Mg2CuGaSe4 (I-42m), +0.8% uniaxial strain along [110]
functional: PET-OMat-S (machine-learned potential)
volume: 24.8 Å³ per atom